Simulation summary

We ran ωB97M-V/SMD//B3LYP-D4 on the aqueous reaction of the HF₂⁻ ion with Zr(OH)₃–OSi(OH)₃ (a molecular model of zirconium silicate) to cleave the Zr–O linkage (3 further explicit waters, etchant at 1 mol/L, a path on which the metal first binds the new group) (remark: this method missed its lab check; includes the metal's uptake of water; the metal may hold too few waters; forms with a further bridge, which can be much lower, were left out) and found that its relative electronic energy of the pre-reactive complex (separated reactants set to zero) is -141.1 kJ/mol, its electronic energy change from the separated reactants to the first transition state (forming the Zr-F bond) is -123.8 kJ/mol, its electronic energy of intermediate I1 (bond retained, non-aqua ligand newly attached to the metal) measured from the separated-reactant limit is -180.3 kJ/mol, its second-transition-state electronic energy ΔE measured from the isolated reactants (Zr–F bond making) is -139.5 kJ/mol, its electronic energy of the second reaction intermediate referenced to the free reactants (before bond cleavage, metal bearing a new non-water ligand) is -207.0 kJ/mol and its ΔE(TS3) vs. separated reactants (2 H transfers) is -149.5 kJ/mol. We ran ωB97M-V/SMD//B3LYP-D4 on the aqueous cleavage of the Ge-O bond of GeH2(GeH3)-OH (a cluster model of germanium) by HF2⁻ (3 further explicit waters, etchant at 1 mol/L, associative path) (remark: this method missed its lab check) and found that its relative electronic energy of the pre-reactive complex (separated reactants set to zero) is -35.2 kJ/mol, its electronic energy of the adduct intermediate relative to the separated reactants is -37.5 kJ/mol and its ΔE_elec of the product complex vs. separated reactants is -54.8 kJ/mol. When the aqueous cleavage of the Si-N bond of Si(NH2)3-NH2 (a cluster model of silicon nitride) by HF with H3O⁺ (3 further explicit waters, etchant at 1 mol/L, its parts already together, associative path) is calculated with ωB97M-V/SMD//B3LYP-D4 (remark: this method missed its lab check), the relative electronic energy of the pre-reactive complex (separated reactants set to zero) is -116.0 kJ/mol, the electronic energy change from the separated reactants to the first transition state (forming the Si-O bond) is -101.0 kJ/mol, the electronic energy of INT1 (adduct) relative to the isolated reactants is -159.8 kJ/mol, the electronic energy of TS2 (H transfer) relative to the separated reactants is -140.9 kJ/mol, the INT2 (adduct) electronic energy relative to infinitely separated reactants is -182.7 kJ/mol and the ΔE(TS3) vs. separated reactants (2 H transfers) is -162.9 kJ/mol. When the rupture of the Si–Si bond in Si(SiH₃)(OH)₂-SiH₃ (a cluster representing silicon) by hydrolysis in aqueous medium with NH₃ as promoter (3 further explicit waters, etchant at 1 mol/L, associative path) is calculated with ωB97M-V/SMD//B3LYP-D4 (remark: this method missed its lab check), the relative electronic energy of the pre-reactive complex (separated reactants set to zero) is -48.8 kJ/mol, the ΔE_elec of TS1 (Si–O formation, H transfer) vs. separated reactants is -10.8 kJ/mol, the electronic energy of the adduct intermediate relative to the separated reactants is -34.3 kJ/mol, the electronic energy of the second transition state relative to the separated reactants (Si-Si breaks and H transfer) is -21.4 kJ/mol and the ΔE_elec of the product complex vs. separated reactants is -151.1 kJ/mol.